Computed values

compound; symmetry; method; density [g/cm³]; energy above competing phases [meV/atom]
O7TiW2; P1; r²SCAN+U+rVV10; 6.71; 68